Computed values

Within mBJ, Y3SiF5 (space group P-62m) is found to have a calculated energy band gap of 1.1 eV.